| Crystal | System | Theory | Remark | Result |
|---|---|---|---|---|
| fcc Cu Σ13 (510)[001] symmetric tilt grain boundary containing Co | Cu-site substitution, d = 1.8 Å from the GB plane, GB area per solute 0.98 nm² | DFT (r2SCAN) | this method missed its lab check | segregation energy from a substitutional site in bulk Cu (negative if bound) 0.02 eV |
| Ti at the Cu/TiN coincidence interface (Cu(111) ∥ TiN(111), Ti-terminated) | 1 solute per 0.66 nm², 4:3 surface unit cell match, twist angle 30°, TiN strain -2.4% and -2.4% | DFT-PBEsol | not checked against measurements; an idealized interface, with no sites tried inside the TiN | segregation energy from a substitutional site in bulk Cu (negative if bound) (most stable site) -0.13 eV |
| Mn solute at the Cu(111)∥bcc-Ta(110) CSL interface | Cu-site substitution 3.1 Å from the interfacial plane, one impurity atom per 0.78 nm², supercell of 14:10 surface unit cells, 10.2° in-plane rotation, 3.1% and -2.7% strain applied to Ta | DFT (r2SCAN) | not checked against measurements; an idealized interface, with no sites tried inside the Ta | segregation energy from a substitutional site in bulk Cu (negative if bound) -0.10 eV |
| tin at the coincidence interface of copper (111) with silicon-terminated 3C-SiC(111) | solute replacing the most compressed Cu atom, one per 0.72 nm², 13:9 surface-cell coincidence, 13.9° rotation, strain on SiC -1.4% and -1.4% | DFT (r2SCAN) | not checked against measurements; an idealized interface, with no sites tried inside the SiC | segregation energy from a substitutional site in bulk Cu (negative if bound) 0.01 eV |
| Ni at the Cu(111)/TaN(0001) coincidence interface with Ta-terminated WC-type TaN | 1 solute per 0.66 nm², 4:3 surface unit cell match, twist angle 30°, TaN strain -0.6% and -0.6% | DFT (r2SCAN) | not checked against measurements; an idealized interface, with no sites tried inside the TaN | segregation energy from a substitutional site in bulk Cu (negative if bound) (most stable site) -0.30 eV |
| Zr segregant at the coincidence interface between Cu(111) and β-Si$_{3}$N$_{4}$(0001) | preferred interstitial site, one solute in every 0.50 nm², 9:1 surface cells coincident, 0° twist, Si$_{3}$N$_{4}$ lattice strained by -0.3% and -0.3% | DFT (r2SCAN) | not checked against measurements; an idealized interface, with no sites tried inside the Si3N4 | segregation energy from a substitutional site in bulk Cu (negative if bound) -1.08 eV |
| cobalt at the commensurate interface between Cu(111) and the Ta-terminated (0001) surface of trigonal Ta$_{2}$N | 1 solute per 0.72 nm², 13:9 surface unit cell match, twist angle 13.9°, Ta$_{2}$N strain -1.2% and -1.2% | DFT-PBEsol | not checked against measurements; an idealized interface, with no sites tried inside the Ta2N | segregation energy from a substitutional site in bulk Cu (negative if bound) (most stable site) -0.34 eV |